Computed values

Sc-Pd-Cu-Ni compound ScPdCu$_3$Ni [R3m] by MS2 → average DOS within approximately ±0.4 eV of the Fermi level 0.460 states/eV per atom